First-principles data

Rh2ZrGa (Fm-3m) by r2SCAN → electron occupation of the 4d subshell per rhodium atom 8.3, mean energy of the filled rhodium 4d states measured from the Fermi level -3.28 eV, electron occupation of the 4d subshell per zirconium atom 2.9, mean energy of the filled zirconium 4d states measured from the Fermi level -3.56 eV, electron occupation of the 4s subshell per gallium atom 1.1, mean energy of the filled gallium 4s states measured from the Fermi level -7.66 eV
AgGaSnTe4 (I-4) by r2SCAN+rVV10 → electron occupation of the 4d subshell per silver atom 9.9, normalized first moment of the occupied Ag 4d projected density of states about the VBM -3.83 eV, electron occupation of the 4s subshell per gallium atom 1.2, normalized first moment of the occupied Ga 4s projected density of states about the VBM -7.11 eV, electron occupation of the 4p subshell per gallium atom 1.9, electron occupation of the 5s subshell per tin atom 1.4
La2Pd3Ga9 (C2/c) by r2SCAN → electron occupation of the 4s subshell per gallium atom 1.1, mean energy of the filled gallium 4s states measured from the Fermi level -6.60 eV, electron occupation of the 4p subshell per gallium atom 1.9, mean energy of the filled gallium 4p states measured from the Fermi level -3.86 eV
K4ScPu3O12 (I4/m) by r2SCAN+U → electron occupation of the 5f subshell per plutonium atom 4.7, normalized first moment of the occupied Pu 5f projected density of states about the VBM -1.96 eV, electron occupation of the 2p subshell per oxygen atom 4.7, normalized first moment of the occupied O 2p projected density of states about the VBM -2.39 eV
CrNiSb2 (P-3m1) by r2SCAN → electron occupation of the 5p subshell per antimony atom 3.5, mean energy of the filled antimony 5p states measured from the Fermi level -3.69 eV
K3LaTe2O9 (P63/mmc) by r2SCAN → electron occupation of the 5s subshell per tellurium atom 0.7, normalized first moment of the occupied Te 5s projected density of states about the VBM -8.97 eV, electron occupation of the 5p subshell per tellurium atom 1.3, normalized first moment of the occupied Te 5p projected density of states about the VBM -4.86 eV, electron occupation of the 2p subshell per oxygen atom 5.0, normalized first moment of the occupied O 2p projected density of states about the VBM -1.97 eV
Rb4BiF (Cmcm) by r2SCAN+rVV10 → electron occupation of the 4p subshell per rubidium atom 6.0, normalized first moment of the occupied Rb 4p projected density of states about the VBM -12.50 eV, electron occupation of the 6s subshell per bismuth atom 1.8, normalized first moment of the occupied Bi 6s projected density of states about the VBM -9.07 eV, electron occupation of the 6p subshell per bismuth atom 4.6, normalized first moment of the occupied Bi 6p projected density of states about the VBM -0.51 eV
CaHfPt (P4/nmm) by r2SCAN → electron occupation of the 5d subshell per hafnium atom 3.2, mean energy of the filled hafnium 5d states measured from the Fermi level -2.41 eV, electron occupation of the 5d subshell per platinum atom 8.9, mean energy of the filled platinum 5d states measured from the Fermi level -4.00 eV
C12H16FNO5 (P21) by r2SCAN+rVV10 → electron occupation of the 2p subshell per nitrogen atom 3.8, normalized first moment of the occupied N 2p projected density of states about the VBM -5.33 eV, electron occupation of the 2p subshell per fluorine atom 5.3, normalized first moment of the occupied F 2p projected density of states about the VBM -6.27 eV
Ba5Ga2Al3Sn (P-6m2) by r2SCAN → electron occupation of the 5p subshell per barium atom 6.0, mean energy of the filled barium 5p states measured from the Fermi level -14.02 eV, electron occupation of the 4s subshell per gallium atom 1.4, mean energy of the filled gallium 4s states measured from the Fermi level -5.61 eV, electron occupation of the 4p subshell per gallium atom 2.8, mean energy of the filled gallium 4p states measured from the Fermi level -1.74 eV
Rb2Mn2US6 (C2/m) by r2SCAN+rVV10 → electron occupation of the 4p subshell per rubidium atom 6.0, mean energy of the filled rubidium 4p states measured from the Fermi level -11.48 eV, electron occupation of the 3d subshell per manganese atom 5.2, mean energy of the filled manganese 3d states measured from the Fermi level -3.33 eV, electron occupation of the 6d subshell per uranium atom 2.6, electron occupation of the 5f subshell per uranium atom 2.8
CePd2GeSi (I4mm) by r2SCAN → electron occupation of the 5d subshell per cerium atom 2.2, mean energy of the filled cerium 5d states measured from the Fermi level -2.52 eV, electron occupation of the 4f subshell per cerium atom 1.1, mean energy of the filled cerium 4f states measured from the Fermi level -0.41 eV, electron occupation of the 4d subshell per palladium atom 9.2, mean energy of the filled palladium 4d states measured from the Fermi level -3.58 eV